First-principles data

rutile TiO2 [P42/mnm], Ga on Ti's site next to a vacancy of O, charge 0, spin 1/2, about C1 symmetry, nucleus: Ti with 6 O at 1.86 to 2.03 Å, 2.83 Å from the atom with the most spin by HSE06 (remark: hardly checked against measurements for such a metal; the defect's images may have set the spin's place; much of the isotropic part may be the PAW potential's error; the orbital term is left out, and may be large) → smallest-magnitude principal value of the ⁴⁷Ti hyperfine tensor -0.24 MHz, principal value of A(⁴⁷Ti) with the second-largest magnitude 2.22 MHz, largest-magnitude principal value of the ⁴⁷Ti hyperfine tensor 4.26 MHz, a$_{iso}$^core(⁴⁷Ti) 5.05 MHz